Computed values

formula  system  functional  remark  local cation–anion polar displacement normal to the interface at cation plane 2 [angstrom]  local cation–anion polar displacement normal to the interface at cation plane 3 [angstrom]  local cation–anion polar displacement normal to the interface at cation plane 4 [angstrom]  local cation–anion polar displacement normal to the interface at cation plane 5 [angstrom]  local cation–anion polar displacement normal to the interface at cation plane 6 [angstrom]  local cation–anion polar displacement normal to the interface at cation plane 7 [angstrom]
shorted FeCAP made of (001)-oriented Pca21 Hf0.5Zr0.5O2 and Mo(110) electrodes  8 cation planes thick, ordered alloy, bcc Mo strained to fit the film, abrupt single-domain model, polarization counted from cubic fluorite, with Al in place of all the outermost cations and 1/2 O removed for each outermost cation at its top interface, polarized away from the top interface, planes counted from the interface that the polarization points away from  r2SCAN+rVV10  not checked against measurements  0.22  0.23  0.23  0.24  0.24  0.23
metal-ferroelectric-metal stack of (001)-oriented Pca2_1 Hf0.5Zr0.5O2 and W(001) electrodes at zero bias  8 cation planes thick, ordered alloy, bcc W strained to fit the film, abrupt single-domain model, polarization counted from cubic fluorite, planes counted from the interface that the polarization points away from  r2SCAN+rVV10  not checked against measurements; the electrode is strained by up to 5.2%  0.30  0.31  0.30  0.31  0.31  0.32